At the r2SCAN+rVV10 level, monoclinic (P21/c) ZrO2 with Ge on 6.25% of the cation sites, with the dopants filling adjacent cation planes in turn, normal to the polar phase's c axis (stress-free, Zr30Ge2O64 cell) (remark: not checked against measurements) shows a K$_{VRH}$ of 209 GPa and an arithmetic mean of the Voigt and Reuss shear moduli of 85 GPa.

According to DFT-LDA, polar orthorhombic (Pca21) HfO2 with Sc on 6.25% of the cation sites and compensating vacancies on 1.56% of the O sites (stress-free, one quasi-random Hf30Sc2O63 cell) (remark: not checked against measurements) has a K$_{VRH}$ of 234 GPa and an arithmetic mean of the Voigt and Reuss shear moduli of 113 GPa.